Calculated properties

* C at an interstitial site near the interface between (11-20)-oriented 4H-SiC and its SiO$_{2}$ overlayer, in amorphous SiO$_{2}$, 0.9 Å from interface 1, coordinated by 1 C and 2 Si in charge state +2 and by 1 C and 2 Si in charge state -2: HSE (remark: one site in one model; includes a wider rearrangement of the stack; the defect moves or rebonds away from this site; this method missed its lab check; includes rebonding) fixed-geometry 0 → -1 level above the valence-band edge of 4H-SiC 3.56 eV, relaxation energy after the vertical transition from charge 0 to -1 1.14 eV, fixed-geometry -1 → 0 level above the valence-band edge of 4H-SiC 0.28 eV, relaxation energy after the vertical transition from charge -1 to 0 2.15 eV, mass-weighted structural difference between the equilibrium geometries in charge states 0 and -1 11.9 amu^½ Å